Simulation summary

Compound & Case & Theory & Remark & Energy relative to AbbA BcAbC stacking [meV per unit cell] & Interlayer spacing between the facing atomic planes [Å] & Electrostatic potential step (vacuum above minus below) [mV] & Interlayer shear mode of rigid layers [cm-1] & Interlayer breathing mode of rigid layers [cm-1] \\
\hline
parallel bilayer of Bi2Se3 on InSe in AbbA CaBcA stacking & stacking sequence read from the bottom up, capital letters denote anions, lattice-matched by strain & LDA & not checked against measurements & -3.96 & 2.710 & -12.0 & 14.0 & 24.1 \\